1. AlCo4Fe5 [P4/mmm, No. 123], compare: mixture: LDA LDA equilibrium volume 10.67 Å³/atom, energy of formation ΔE_f (DFT-LDA) 0.007 eV atom⁻¹, largest magnetic moment on any atom from DFT-LDA 2.59 Bohr magnetons
2. MnFe4CoRh2 [P4mm], compare: elements: LDA LDA equilibrium volume 10.77 Å³/atom, energy of formation ΔE_f (DFT-LDA) 0.105 eV atom⁻¹, largest magnetic moment on any atom from DFT-LDA 1.60 Bohr magnetons